First-principles data

According to DFT (PBEsol), Zn and Si co-doped wurtzite Al0.75Sc0.25N (4.17% and 4.17% of cation sites, respectively) (0 GPa, Al32Sc12Si2Zn2N48 quasirandom supercell, single configuration) (remark: the same calculation in r2SCAN+rVV10 missed its lab check) has an optical permittivity perpendicular to c of 5.29 and an optical permittivity along c of 5.57.
According to hybrid DFT (HSE06), wurtzite Al0.75Sc0.25N with Mg on 4.17% of the cation sites and Zr on 4.17% of the cation sites (stress-free, one quasi-random Al32Sc12Zr2Mg2N48 cell) (remark: the same calculation in r2SCAN+rVV10 missed its lab check) has an optical permittivity perpendicular to c of 4.73 and an optical permittivity along c of 4.95.
At the hybrid DFT (HSE06) level, boron-doped wurtzite GaN (16.7% of cation sites) (0 GPa, Ga40B8N48 quasirandom supercell, single configuration) (remark: the same calculation in r2SCAN+rVV10 missed its lab check) shows an optical permittivity perpendicular to c of 5.09 and an optical permittivity along c of 5.29.
According to r²SCAN+rVV10, boron-doped wurtzite AlN (4.17% of cation sites) ((0001) epitaxial film, +3% biaxial strain, alloy modeled by one Al46B2N48 SQS) (remark: this method missed its lab check) has an optical permittivity perpendicular to c of 4.33 and an optical permittivity along c of 4.45.